Q: What does PBE+rVV10L+U give for Zn6Se3TeS2 (P2, No. 3) (remark: doubtful: it includes the strain energy of another functional's geometry)?
A: The Zn2SeTe–Zn2SeS mixing energy (P2 endmembers as reference) is 14.58 meV atom⁻¹.